Relaxed structures from a DFT study of the reaction P=O + H2 → P(H)-OH of one molecule with one P=O bond in borophosphosilicate glass with three B and two P to 14 Si (modelled as Si28B6P4O75)

They can include metastable forms, forms that only their symmetry keeps from distorting, and reference structures, such as a clean host or a free molecule. Many lattices were held, and may come from another functional. Learned potentials proposed many of the starting structures, and made any amorphous part.

A cell of the film with the gas or its products, at a minimum along the reaction's path (6 B, 2 H, 75 O, 4 P and 28 Si atoms), relaxed in r2SCAN+rVV10:
115
Lattice="11.6022 -0.2262 0.2442 -0.2275 11.764 -0.137 0.246 -0.1383 11.7051" pbc="T T T"
Si 5.768 8.505 0.117
O 1.516 8.869 0.071
O 10.781 0.432 0.335
O 8.415 1.523 0.254
O 4.776 9.757 0.357
H 2.049 2.803 0.524
O 2.862 3.323 0.634
O 9.887 3.62 0.601
O 5.157 7.094 0.618
O 8.34 10.787 0.734
O 7.162 8.751 0.894
Si 9.316 0.44 1.036
Si 10.198 5.157 0.977
O 4.868 0.579 1.277
O 0.126 5.472 1.262
O 2.574 10.684 1.442
Si 4.231 10.803 1.446
P 1.923 9.253 1.519
B 7.869 9.752 1.487
O 4.27 4.786 1.618
O 6.831 5.501 1.844
Si 5.267 6.02 1.848
P 2.859 4.049 2.08
O 9.199 5.708 2.099
O 2.802 8.28 2.163
O 0.539 9.442 2.228
B 0.918 5.966 2.27
H 1.637 3.388 2.401
O 2.189 5.478 2.431
B 7.923 6.117 2.383
O 9.471 0.865 2.605
O 8.132 9.717 2.823
O 4.925 10.446 2.846
O 0.461 6.922 3.127
O 3.574 3.362 3.333
O 5.02 6.708 3.277
O 7.78 7.152 3.258
Si 0.057 8.443 3.467
O 10.081 8.305 3.825
Si 8.496 8.494 3.817
P 9.04 0.764 4.106
O 7.472 0.866 4.051
Si 4.537 10.23 4.394
O 2.944 10.418 4.505
O 9.448 2.171 4.702
O 9.375 11.415 4.721
O 5.34 2.212 4.805
Si 3.842 2.804 4.822
Si 4.944 7.169 4.798
O 0.736 8.995 4.795
O 4.972 8.781 4.919
Si 6.323 1.007 5.218
O 0.31 1.925 5.186
O 5.312 11.371 5.246
O 2.873 1.592 5.282
O 7.916 8.681 5.31
O 1.308 5.047 5.421
O 3.558 6.601 5.404
Si 1.754 9.994 5.515
O 6.227 6.659 5.687
Si 10.548 2.416 5.891
O 3.668 4.022 5.881
Si 1.491 1.218 6.032
O 10.688 4.028 5.986
B 11.615 5.013 6.05
O 1.078 11.384 5.992
Si 2.775 5.37 6.063
Si 7.45 7.519 6.334
O 11.252 6.261 6.518
O 7.043 1.395 6.604
O 8.764 6.545 6.646
O 2.395 9.153 6.726
O 10.103 1.857 7.329
P 10.117 7.009 7.312
O 10.339 8.443 7.368
O 1.402 1.857 7.522
O 2.522 5.731 7.608
O 6.988 8.124 7.747
Si 6.929 1.216 8.199
Si 3.054 9.302 8.172
O 4.486 8.598 8.25
O 3.148 10.884 8.49
O 5.762 0.162 8.558
O 10.109 6.299 8.727
O 8.315 0.642 8.781
Si 9.795 1.282 8.798
O 3.637 1.728 8.828
Si 5.801 7.843 8.796
Si 2.091 2.2 8.939
O 6.589 2.637 8.899
O 5.546 6.249 8.945
Si 2.206 5.348 9.14
Si 4.295 0.296 9.199
O 2.009 3.758 9.24
O 2.069 8.63 9.249
O 10.813 0.151 9.349
O 0.837 6.011 9.639
B 4.78 5.501 9.796
O 9.856 2.517 9.863
O 3.461 5.825 10.027
Si 11.014 6.497 10.079
O 1.344 1.453 10.179
O 6.267 8.371 10.236
O 0.722 10.663 10.316
Si 6.343 3.2 10.405
O 5.295 4.398 10.379
O 11.261 8.05 10.448
Si 1.028 9.104 10.368
Si 11.807 0.087 10.627
O 4.35 0.199 10.811
O 7.774 3.668 11.009
Si 9.101 2.79 11.277
O 10.224 5.851 11.312
O 5.775 2.041 11.367
B 5.077 0.943 11.709

A cell of the film after the reaction (6 B, 2 H, 75 O, 4 P and 28 Si atoms), relaxed in r2SCAN+rVV10:
115
Lattice="11.6022 -0.2262 0.2442 -0.2275 11.764 -0.137 0.246 -0.1383 11.7051" pbc="T T T"
O 1.494 8.893 0.046
Si 5.765 8.47 0.139
O 10.739 0.346 0.313
O 8.406 1.512 0.259
O 4.761 9.704 0.394
O 2.874 3.511 0.515
O 9.852 3.617 0.648
O 5.159 7.044 0.607
O 8.26 10.781 0.753
O 7.148 8.709 0.943
Si 9.291 0.408 1.034
Si 10.204 5.162 0.961
O 0.128 5.509 1.244
O 4.876 0.531 1.282
P 1.898 9.228 1.503
B 7.838 9.734 1.518
O 2.571 10.651 1.468
Si 4.227 10.761 1.473
O 4.301 4.799 1.794
O 6.845 5.527 1.901
Si 5.284 6.051 1.908
P 2.798 4.036 2.022
H 1.566 3.359 2.125
O 9.216 5.78 2.057
O 2.756 8.22 2.123
O 0.515 9.414 2.215
B 0.896 5.962 2.29
B 7.947 6.147 2.411
O 2.149 5.44 2.495
O 9.498 0.832 2.597
O 8.128 9.712 2.848
O 4.932 10.414 2.87
O 3.389 3.197 3.248
O 0.426 6.906 3.155
O 5.062 6.867 3.273
O 7.822 7.144 3.329
Si 0.057 8.439 3.482
O 10.09 8.342 3.891
Si 8.505 8.511 3.865
O 7.502 0.891 4.032
P 9.066 0.76 4.098
Si 4.559 10.261 4.429
O 2.965 10.447 4.529
O 5.334 2.221 4.661
O 9.496 2.163 4.683
Si 3.821 2.774 4.738
O 9.375 11.41 4.732
Si 4.95 7.224 4.821
O 0.773 9 4.785
O 4.982 8.83 5.013
Si 6.329 1.064 5.167
O 0.35 1.923 5.203
O 5.343 11.421 5.24
O 2.919 1.571 5.34
O 7.9 8.707 5.349
O 1.325 5.054 5.415
O 3.556 6.631 5.379
Si 1.777 9.992 5.528
O 3.709 4.045 5.738
O 6.215 6.671 5.706
B 0.03 5.25 5.783
Si 10.584 2.423 5.881
O 10.708 4.037 5.951
Si 2.807 5.366 6.015
O 1.095 11.374 6.027
Si 1.519 1.207 6.062
Si 7.452 7.515 6.346
O 11.265 6.272 6.494
O 7.008 1.527 6.556
O 8.774 6.54 6.606
O 2.419 9.123 6.72
O 10.128 1.899 7.329
P 10.12 7.004 7.285
O 10.336 8.439 7.359
O 1.422 1.852 7.545
O 2.615 5.657 7.585
O 7.01 8.067 7.789
Si 6.903 1.283 8.144
Si 3.075 9.242 8.17
O 4.486 8.49 8.262
O 5.762 0.191 8.457
O 3.203 10.82 8.49
O 8.289 0.716 8.727
O 10.097 6.278 8.69
Si 9.784 1.317 8.787
Si 5.822 7.791 8.833
O 3.628 1.676 8.901
O 6.532 2.671 8.903
Si 2.086 2.167 8.982
O 5.606 6.189 9.044
Si 2.228 5.315 9.11
Si 4.331 0.249 9.183
O 2.067 8.589 9.235
O 10.759 0.15 9.333
O 2.051 3.731 9.267
O 0.842 5.987 9.539
O 9.849 2.531 9.879
B 4.775 5.48 9.854
O 3.456 5.825 10.03
Si 11.02 6.456 10.031
O 1.293 1.42 10.174
O 0.684 10.631 10.232
O 6.272 8.367 10.259
Si 1.011 9.081 10.333
Si 6.329 3.178 10.43
O 11.259 8.001 10.431
O 5.218 4.348 10.482
Si 11.766 0.055 10.602
O 4.483 0.09 10.782
O 7.755 3.653 11.023
Si 9.095 2.786 11.299
O 10.242 5.779 11.251
O 5.746 2.026 11.393
B 5.118 0.872 11.709
H 3.889 3.727 11.73

A cell of the film with the gas or its products, at a minimum along the reaction's path (6 B, 2 H, 75 O, 4 P and 28 Si atoms), relaxed in r2SCAN+rVV10:
115
Lattice="11.586 -0.1033 0.2494 -0.1051 11.793 0.2544 0.2481 0.2535 11.7058" pbc="T T T"
O 8.359 1.168 0.421
Si 7.262 2.371 0.399
O -0.044 9.664 0.443
Si 1.818 6.963 0.711
O 2.126 8.583 0.779
O 0.238 6.719 0.879
O 1.88 11.051 0.91
O 5.864 1.767 0.986
O 9.536 7.989 1.041
Si 5.394 10.319 1.178
O 6.989 10.643 1.235
O 7.746 3.603 1.303
B 5.917 7.667 1.331
O 5.16 8.782 1.603
O 0.051 0.908 1.654
O 9.54 5.435 1.787
Si 10.357 6.796 1.776
Si 1.41 0.091 1.942
O 2.683 6.251 1.88
O 2.541 1.161 2.288
Si 8.915 4.052 2.324
O 4.731 11.338 2.253
Si 5.492 0.998 2.361
O 9.997 2.85 2.36
O 6.124 6.794 2.358
O 9.319 0.261 2.914
Si 10.485 1.401 2.865
O 6.803 0.858 3.263
B 3.156 1.751 3.34
O 4.508 1.885 3.29
O 10.625 7.324 3.319
O 1.032 10.836 3.39
Si 2.698 6.249 3.503
O 8.248 4.288 3.771
O 1.377 7.144 3.928
Si 5.672 7.062 3.909
Si 8.085 0.224 3.962
O 2.525 4.799 4.147
O 4.06 6.907 4.051
O 10.966 1.574 4.426
O 2.48 2.235 4.413
O 11.254 5.13 4.432
P 11.458 6.572 4.413
O 6.042 8.543 4.394
B 1.444 10.546 4.653
O 7.7 10.518 4.729
O 6.494 6.02 4.808
Si 7.521 4.814 5.103
O 2.702 10.888 5.057
O 8.487 1.181 5.211
Si 2.794 3.616 5.203
Si 6.488 9.698 5.411
O 0.544 9.921 5.466
Si 9.96 1.622 5.699
O 4.328 3.773 5.68
O 11.084 7.342 5.703
O 5.257 10.728 5.651
O 6.695 3.597 5.761
B 5.468 3.166 6.146
O 8.646 5.289 6.188
Si 0.277 8.587 6.317
Si 3.767 10.742 6.277
O 9.957 3.034 6.441
O 1.794 3.615 6.477
O 10.43 0.499 6.793
O 1.671 7.979 6.822
O 6.976 9.034 6.802
O 3.677 0.185 7.027
O 5.42 2.115 7.008
O 3.583 9.367 7.087
Si 9.414 4.319 7.241
B 2.758 8.4 7.545
O 0.84 1.389 7.687
O 10.848 8.775 7.754
Si 4.324 1.365 7.923
Si 1.673 2.786 7.862
O 10.734 5.022 7.929
P 10.981 0.754 8.242
O 3.127 2.352 8.388
O 8.365 3.929 8.392
Si 7.232 9.344 8.363
O 8.688 10.032 8.56
O 3.063 7.778 8.706
O 0.838 3.697 8.908
O 5.807 4.455 8.891
O 1.022 6.125 8.878
Si 10.229 9.703 8.891
O 6.047 10.317 8.874
O 3.538 5.221 9.007
O 11.097 11.085 8.996
O 10.172 1.592 9.115
O 5.069 0.82 9.238
O 7.227 7.989 9.229
P 11.534 4.883 9.279
B 4.87 5.355 9.312
Si 2.529 6.44 9.42
Si 7.317 4.278 9.542
O 5.224 6.456 10.062
Si 5.848 11.402 10.058
O 7.68 5.67 10.306
O 10.4 8.91 10.286
O 1.996 10.17 10.333
Si 6.737 6.979 10.379
H 1.395 1.227 10.51
O 10.737 4.931 10.492
O 7.343 11.835 10.514
O 7.22 3.086 10.602
H 0.766 1.595 10.669
O 2.516 6.613 11.012
O 5.107 10.795 11.371
O 6.713 7.722 11.804
Si 10.325 9.441 11.804
P 1.711 10.071 11.755
O 9.51 10.817 11.789
Si 8.186 11.71 11.894

A cell of the film with the gas or its products, at a minimum along the reaction's path (6 B, 2 H, 75 O, 4 P and 28 Si atoms), relaxed in r2SCAN+rVV10:
115
Lattice="11.586 -0.1033 0.2494 -0.1051 11.793 0.2544 0.2481 0.2535 11.7058" pbc="T T T"
O 8.526 1.062 0.359
Si 7.452 2.294 0.439
Si 1.928 7.076 0.71
O 2.152 8.707 0.734
O 1.731 11.159 0.723
O 0.37 6.714 0.878
O 9.646 7.895 0.95
O 6.076 1.685 1.059
O 7.981 3.495 1.348
Si 5.42 10.332 1.269
O 7.024 10.623 1.28
B 5.937 7.668 1.384
O 5.184 8.786 1.662
O 9.7 5.388 1.822
Si 10.483 6.769 1.764
Si 1.41 0.053 1.889
O 2.826 6.446 1.895
O 11.612 0.764 2.056
O 2.569 1.101 2.217
Si 5.574 1.016 2.446
Si 9.062 4.035 2.42
O 6.154 6.785 2.402
O 4.816 11.344 2.38
O 10.149 2.863 2.627
O 9.266 0.339 3.059
Si 10.529 1.368 3.093
B 3.154 1.78 3.228
O 4.5 1.976 3.171
O 1.163 10.679 3.242
O 10.742 7.343 3.294
O 6.768 0.927 3.507
Si 2.809 6.354 3.511
O 8.272 4.356 3.783
O 2.694 4.853 4.034
Si 5.748 7.083 3.96
O 1.469 7.183 3.997
O 4.132 7.022 4.134
Si 8.082 0.291 4.163
O 2.466 2.302 4.278
O 11.369 5.141 4.4
P 11.547 6.587 4.414
O 6.215 8.549 4.392
B 1.471 10.501 4.558
O 11.019 1.402 4.657
O 6.508 6.009 4.874
O 7.714 10.576 4.91
O 2.667 10.946 5.035
Si 2.892 3.65 5.079
Si 7.565 4.821 5.144
O 0.54 9.888 5.338
O 8.533 1.202 5.418
Si 6.488 9.698 5.473
O 4.426 3.682 5.571
O 5.195 10.66 5.628
O 11.116 7.316 5.703
O 6.777 3.581 5.809
Si 10.026 1.55 5.955
B 5.543 3.105 6.116
O 8.705 5.301 6.21
Si 0.112 8.687 6.301
Si 3.711 10.708 6.257
O 1.922 3.752 6.37
O 10.051 3.056 6.522
O 6.854 9.022 6.892
O 3.695 0.123 7.048
O 5.464 2.054 6.979
O 3.438 9.307 6.991
O 10.35 0.499 7.143
O 1.34 8.191 7.198
O 0.812 1.525 7.326
Si 9.469 4.345 7.275
O 10.456 8.982 7.46
B 2.62 8.423 7.605
Si 1.735 2.822 7.676
Si 4.345 1.333 7.896
O 10.77 5.089 7.976
O 3.144 2.348 8.278
O 8.412 3.976 8.43
Si 7.095 9.344 8.45
P 11.243 0.753 8.521
O 3.124 7.651 8.598
O 8.489 10.139 8.657
O 0.894 3.656 8.788
Si 10.038 9.741 8.801
O 5.847 4.376 9.014
O 5.878 10.248 9.011
O 10.088 1.692 9.124
O 3.569 5.138 9.115
O 1.043 6.071 9.057
O 11.037 10.988 9.119
O 5.038 0.834 9.261
P 11.58 4.81 9.296
O 7.193 7.965 9.273
H 0.492 1.007 9.408
B 4.903 5.278 9.415
Si 2.594 6.404 9.46
Si 7.384 4.267 9.614
H 10.334 2.094 9.975
O 5.25 6.395 10.142
O 10.252 8.76 10.092
Si 5.763 11.405 10.14
O 2.206 10.199 10.204
O 7.719 5.667 10.38
Si 6.748 6.958 10.441
O 10.766 4.644 10.493
O 7.278 11.82 10.557
O 7.389 3.058 10.66
O 2.653 6.722 11.026
O 5.056 10.872 11.502
Si 10.322 9.309 11.611
P 1.751 10.121 11.583
O 9.461 10.66 11.678
O 0.232 9.853 11.794
O 6.723 7.728 11.852
Si 8.198 11.62 11.877

A cell of the film after the reaction (6 B, 2 H, 75 O, 4 P and 28 Si atoms), relaxed in r2SCAN+rVV10:
115
Lattice="11.586 -0.1033 0.2494 -0.1051 11.793 0.2544 0.2481 0.2535 11.7058" pbc="T T T"
O 8.513 1.078 0.366
Si 7.437 2.308 0.439
Si 1.919 7.071 0.711
O 2.155 8.7 0.734
O 1.754 11.155 0.745
O 0.358 6.724 0.88
O 9.636 7.914 0.97
O 6.057 1.7 1.053
O 7.963 3.51 1.349
Si 5.419 10.335 1.26
O 7.023 10.629 1.276
B 5.936 7.671 1.379
O 5.183 8.79 1.656
O 0.033 0.872 1.795
O 9.69 5.395 1.817
Si 10.473 6.777 1.769
Si 1.413 0.054 1.903
O 2.817 6.436 1.894
O 2.566 1.101 2.25
Si 5.571 1.018 2.44
Si 9.056 4.039 2.414
O 6.147 6.787 2.397
O 4.811 11.349 2.368
O 10.14 2.861 2.604
O 9.277 0.329 3.048
Si 10.53 1.37 3.078
O 4.507 1.97 3.189
B 3.161 1.773 3.26
O 10.733 7.339 3.303
O 1.148 10.683 3.258
O 6.78 0.922 3.483
Si 2.801 6.339 3.509
O 8.28 4.353 3.787
O 2.68 4.837 4.026
Si 5.741 7.079 3.956
O 1.462 7.169 3.996
Si 8.088 0.282 4.147
O 4.126 7.001 4.132
O 2.484 2.288 4.321
O 11.361 5.129 4.391
P 11.541 6.574 4.414
O 6.193 8.549 4.391
O 11.018 1.415 4.642
B 1.458 10.493 4.572
O 6.515 6.012 4.867
O 7.71 10.567 4.889
O 2.659 10.927 5.05
Si 2.894 3.656 5.094
Si 7.568 4.824 5.143
O 0.524 9.877 5.347
O 8.535 1.19 5.405
Si 6.484 9.699 5.466
O 4.429 3.717 5.583
O 5.196 10.667 5.628
O 11.114 7.297 5.709
O 6.779 3.584 5.809
Si 10.026 1.549 5.942
B 5.541 3.119 6.116
O 8.705 5.304 6.212
Si 0.122 8.661 6.305
Si 3.714 10.705 6.264
O 1.924 3.769 6.385
O 10.041 3.054 6.512
O 6.863 9.026 6.883
O 5.454 2.057 6.966
O 3.463 9.305 7.008
O 3.693 0.122 7.052
O 10.357 0.498 7.127
O 1.376 8.16 7.161
O 0.814 1.533 7.316
Si 9.467 4.342 7.272
O 10.482 8.938 7.493
B 2.639 8.415 7.604
Si 1.734 2.827 7.682
Si 4.344 1.336 7.893
O 10.772 5.08 7.973
O 3.143 2.348 8.282
O 8.413 3.973 8.429
Si 7.106 9.347 8.441
P 11.248 0.75 8.507
O 3.124 7.661 8.621
O 8.507 10.129 8.651
O 0.89 3.651 8.8
Si 10.055 9.729 8.811
O 5.847 4.384 9.005
O 1.044 6.07 9.045
O 5.893 10.261 8.996
O 10.087 1.68 9.113
O 3.569 5.141 9.109
O 11.053 10.983 9.098
O 5.047 0.842 9.255
P 11.579 4.811 9.296
O 7.188 7.97 9.268
H 0.493 1.003 9.395
B 4.902 5.282 9.41
Si 2.591 6.402 9.462
Si 7.382 4.272 9.608
H 10.33 2.071 9.969
O 5.248 6.396 10.142
O 10.262 8.773 10.119
Si 5.774 11.412 10.13
O 2.19 10.207 10.215
O 7.718 5.673 10.371
Si 6.747 6.963 10.436
O 10.765 4.66 10.495
O 7.287 11.828 10.553
O 7.38 3.066 10.658
O 2.64 6.705 11.031
O 5.063 10.871 11.489
Si 10.325 9.327 11.634
P 1.752 10.124 11.599
O 9.471 10.684 11.688
O 6.724 7.731 11.848
O 0.233 9.868 11.828
Si 8.198 11.633 11.88

A cell of the film with the gas or its products, at a minimum along the reaction's path (6 B, 2 H, 75 O, 4 P and 28 Si atoms), relaxed in r2SCAN+rVV10:
115
Lattice="11.586 -0.1033 0.2494 -0.1051 11.793 0.2544 0.2481 0.2535 11.7058" pbc="T T T"
O 8.393 1.232 0.462
Si 7.294 2.429 0.453
Si 1.865 6.962 0.718
O 2.179 8.581 0.76
O 0.285 6.727 0.893
O 5.9 1.809 1.031
O 1.858 11.027 1.013
O 9.626 8.059 1.109
Si 5.463 10.363 1.231
B 5.992 7.698 1.333
O 7.054 10.699 1.305
O 7.773 3.662 1.36
O 5.235 8.813 1.609
O 0.05 0.908 1.674
O 9.574 5.49 1.835
Si 10.422 6.836 1.816
O 2.704 6.252 1.911
Si 1.385 0.077 2.027
O 6.173 6.804 2.349
O 4.786 11.369 2.311
Si 5.519 1.046 2.408
O 2.531 1.125 2.383
O 10.035 2.886 2.371
Si 8.961 4.097 2.366
O 9.309 0.305 2.949
Si 10.49 1.428 2.878
O 6.813 0.943 3.341
O 4.505 1.932 3.301
B 3.161 1.749 3.401
O 10.713 7.356 3.357
Si 2.74 6.229 3.535
O 0.963 10.843 3.484
O 8.317 4.304 3.828
Si 5.724 7.066 3.903
Si 8.089 0.265 4.014
O 1.443 7.143 3.998
O 4.121 6.859 4.063
O 2.54 4.785 4.192
O 10.994 1.592 4.432
O 11.302 5.134 4.434
O 6.049 8.57 4.351
O 2.511 2.222 4.494
P 11.519 6.575 4.452
O 6.583 6.068 4.82
B 1.376 10.565 4.752
O 7.672 10.557 4.761
Si 7.576 4.84 5.148
O 2.621 10.937 5.165
O 8.531 1.184 5.277
Si 2.817 3.615 5.264
Si 6.44 9.723 5.39
O 0.487 9.917 5.562
O 5.197 10.744 5.601
Si 10.017 1.625 5.725
O 4.351 3.808 5.735
O 6.72 3.639 5.793
O 11.124 7.311 5.753
B 5.497 3.196 6.18
O 8.7 5.291 6.247
Si 3.749 10.752 6.321
Si 0.249 8.572 6.403
O 10.028 3.036 6.465
O 1.822 3.579 6.547
O 10.532 0.5 6.794
O 6.853 9.037 6.794
O 1.645 8.008 6.943
O 5.453 2.123 7.013
O 3.746 0.163 7.118
O 3.599 9.351 7.094
Si 9.494 4.315 7.275
B 2.8 8.374 7.576
O 0.919 1.306 7.783
O 10.77 8.7 7.816
Si 1.72 2.73 7.923
Si 4.397 1.371 7.973
O 10.825 5 7.953
P 11.033 0.708 8.267
Si 7.18 9.373 8.333
O 3.185 2.337 8.446
O 8.63 10.103 8.401
O 8.481 3.906 8.45
O 3.201 7.689 8.674
O 1.174 6.008 8.843
O 5.938 4.491 8.882
Si 10.113 9.703 8.869
O 6.035 10.348 8.918
O 0.85 3.605 8.975
O 11.087 11.018 8.997
O 10.214 1.541 9.133
O 3.659 5.16 9.079
O 7.245 8.029 9.214
O 5.194 0.89 9.283
P 11.625 4.846 9.302
B 4.985 5.343 9.356
Si 2.643 6.384 9.439
Si 7.427 4.315 9.572
H 0.614 8.115 9.689
H 1.124 8.659 9.708
O 5.319 6.437 10.126
Si 5.925 11.439 10.109
O 7.8 5.728 10.296
O 10.067 8.973 10.305
Si 6.824 7.014 10.389
O 2.328 10.334 10.387
O 10.843 4.987 10.517
O 7.448 11.802 10.556
O 7.267 3.155 10.658
O 2.578 6.595 11.027
O 5.179 10.871 11.432
P 1.836 10.106 11.736
O 6.81 7.768 11.811
Si 10.33 9.492 11.806
O 0.302 9.883 11.877
O 9.623 10.92 11.951
Si 8.258 11.758 11.964

A cell of the film with the gas or its products, at a minimum along the reaction's path (6 B, 2 H, 75 O, 4 P and 28 Si atoms), relaxed in r2SCAN+rVV10:
115
Lattice="11.586 -0.1033 0.2494 -0.1051 11.793 0.2544 0.2481 0.2535 11.7058" pbc="T T T"
O 8.394 1.22 0.397
Si 7.281 2.408 0.401
O -0.049 9.816 0.42
Si 1.877 6.946 0.753
O 2.254 8.552 0.807
O 0.285 6.764 0.918
O 5.91 1.791 1.027
O 1.889 10.898 0.973
O 9.586 8.029 1.112
Si 5.441 10.342 1.215
O 7.793 3.645 1.28
O 7.023 10.72 1.274
B 5.959 7.678 1.352
O 5.244 8.806 1.663
O 9.597 5.447 1.794
Si 10.404 6.816 1.814
O 11.599 0.699 1.904
O 2.71 6.196 1.922
Si 1.262 11.741 2.191
O 2.478 1.037 2.329
O 10.047 2.835 2.317
Si 8.979 4.049 2.303
O 4.763 11.36 2.277
Si 5.487 1.034 2.392
O 6.141 6.769 2.354
Si 10.477 1.371 2.846
O 9.245 0.299 2.926
O 4.432 1.913 3.238
B 3.087 1.694 3.329
O 6.746 0.938 3.383
O 10.659 7.294 3.377
O 0.946 10.757 3.445
Si 2.73 6.192 3.542
O 8.315 4.252 3.761
Si 5.702 7.017 3.912
Si 8.043 0.247 4.008
O 1.408 7.084 3.972
O 4.095 6.849 4.081
O 2.559 4.748 4.196
O 10.952 1.56 4.409
O 2.432 2.179 4.42
O 11.288 5.059 4.415
P 11.492 6.5 4.439
O 6.058 8.493 4.419
B 1.381 10.491 4.694
O 7.615 10.533 4.729
O 6.546 5.979 4.793
Si 7.569 4.769 5.083
O 2.633 10.871 5.107
Si 2.805 3.534 5.222
O 8.518 1.108 5.301
Si 6.455 9.663 5.43
O 0.517 9.835 5.532
Si 10.005 1.576 5.722
O 4.345 3.642 5.695
O 6.724 3.555 5.715
O 5.171 10.611 5.716
O 11.119 7.224 5.761
B 5.521 3.129 6.173
O 8.681 5.234 6.188
Si 3.692 10.796 6.327
Si 0.313 8.478 6.354
O 9.981 2.975 6.493
O 1.816 3.549 6.51
O 10.586 0.466 6.781
O 1.759 7.905 6.797
O 6.993 9.014 6.812
O 3.703 0.336 6.962
O 5.537 2.166 7.136
Si 9.428 4.273 7.263
O 3.38 9.575 7.343
B 2.682 8.458 7.643
O 0.939 1.331 7.81
Si 1.721 2.766 7.919
O 10.943 8.627 7.854
Si 4.377 1.415 7.967
O 10.746 4.975 7.958
P 11.071 0.673 8.259
O 8.364 3.918 8.413
Si 7.303 9.35 8.357
O 3.191 2.404 8.46
O 8.776 10.026 8.486
O 0.861 3.673 8.949
O 5.811 4.526 8.876
O 3.562 5.347 8.93
O 1.001 6.107 8.931
O 2.897 7.91 8.869
Si 10.28 9.633 8.904
O 6.117 10.313 8.885
O 11.216 10.983 8.968
O 10.209 1.454 9.132
O 5.061 0.762 9.26
P 11.531 4.844 9.317
B 4.893 5.458 9.261
O 7.342 8.018 9.256
Si 7.306 4.299 9.548
Si 2.497 6.459 9.472
H 2.485 10.248 9.67
O 5.258 6.565 9.995
Si 5.892 11.387 10.078
O 7.684 5.682 10.32
O 10.37 8.894 10.333
Si 6.781 7.017 10.383
O 10.723 4.877 10.521
O 2.458 10.768 10.488
O 7.371 11.869 10.518
O 7.171 3.114 10.612
H 1.332 8.964 10.678
O 2.547 6.517 11.07
O 5.185 10.751 11.391
P 1.726 9.937 11.655
O 6.738 7.744 11.814
Si 10.336 9.475 11.841
O 9.5 10.832 11.783
Si 8.208 11.757 11.902

A cell of the film after the reaction (6 B, 2 H, 75 O, 4 P and 28 Si atoms), relaxed in r2SCAN+rVV10:
115
Lattice="11.586 -0.1033 0.2494 -0.1051 11.793 0.2544 0.2481 0.2535 11.7058" pbc="T T T"
O 8.387 1.221 0.412
Si 7.28 2.414 0.419
O -0.044 9.83 0.437
Si 1.872 6.951 0.749
O 2.243 8.559 0.788
O 0.28 6.772 0.918
O 5.901 1.801 1.037
O 1.905 10.915 0.982
O 9.589 8.046 1.136
Si 5.438 10.345 1.222
O 7.798 3.647 1.301
B 5.961 7.676 1.345
O 7.021 10.71 1.264
O 5.238 8.805 1.646
O 0.048 0.83 1.662
O 9.592 5.461 1.821
Si 10.407 6.827 1.833
O 2.706 6.214 1.926
Si 1.28 11.748 2.213
O 10.06 2.848 2.328
Si 8.984 4.056 2.324
O 4.77 11.361 2.29
O 2.508 1.034 2.354
Si 5.499 1.034 2.404
O 6.148 6.777 2.354
O 9.281 0.301 2.916
Si 10.502 1.385 2.852
O 4.458 1.908 3.274
O 6.779 0.929 3.36
B 3.112 1.689 3.359
O 10.679 7.307 3.39
Si 2.736 6.196 3.546
O 0.951 10.765 3.46
O 8.32 4.24 3.784
Si 5.712 7.019 3.914
Si 8.074 0.241 3.992
O 1.423 7.089 3.998
O 4.106 6.846 4.082
O 2.565 4.743 4.182
O 10.97 1.565 4.418
O 2.453 2.172 4.449
O 11.293 5.073 4.437
O 6.072 8.496 4.416
P 11.504 6.514 4.462
B 1.387 10.483 4.708
O 7.662 10.521 4.701
O 6.554 5.976 4.793
Si 7.569 4.764 5.102
O 2.653 10.824 5.107
Si 2.807 3.547 5.229
O 8.526 1.115 5.283
Si 6.483 9.679 5.409
O 0.504 9.856 5.547
Si 10.008 1.579 5.72
O 6.719 3.553 5.739
O 4.342 3.67 5.717
O 5.221 10.668 5.654
O 11.126 7.241 5.777
B 5.511 3.118 6.173
O 8.678 5.231 6.208
Si 3.743 10.73 6.303
Si 0.295 8.506 6.383
O 9.991 2.978 6.49
O 1.807 3.567 6.509
O 10.555 0.46 6.788
O 7.001 9.047 6.806
O 1.724 7.945 6.856
O 3.7 0.229 6.993
O 5.508 2.107 7.088
O 3.561 9.414 7.214
Si 9.438 4.268 7.273
B 2.748 8.422 7.633
O 0.912 1.336 7.791
Si 4.358 1.363 7.939
Si 1.707 2.762 7.905
O 10.884 8.651 7.851
O 10.753 4.971 7.97
P 11.046 0.681 8.262
O 3.174 2.359 8.425
O 8.378 3.894 8.423
Si 7.278 9.35 8.362
O 8.741 10.031 8.544
O 2.982 7.852 8.842
O 5.825 4.497 8.873
O 1.02 6.099 8.93
Si 10.256 9.645 8.929
O 6.098 10.319 8.895
O 0.87 3.665 8.957
O 3.562 5.282 8.969
O 11.18 11.001 8.993
O 10.195 1.481 9.13
O 7.284 8 9.233
O 5.027 0.762 9.274
P 11.546 4.843 9.325
B 4.893 5.405 9.287
Si 2.522 6.439 9.472
Si 7.32 4.29 9.55
O 5.252 6.502 10.04
Si 5.886 11.396 10.08
O 7.7 5.681 10.306
Si 6.77 6.998 10.381
O 10.372 8.897 10.353
O 2.446 10.728 10.444
O 10.744 4.878 10.533
O 7.361 11.881 10.523
O 7.177 3.119 10.629
H 1.327 9.018 10.634
H 2.945 11.498 10.765
O 2.542 6.519 11.071
O 5.155 10.797 11.405
P 1.72 9.943 11.637
O 6.741 7.739 11.808
O 9.503 10.844 11.786
Si 10.34 9.486 11.858
Si 8.207 11.762 11.903
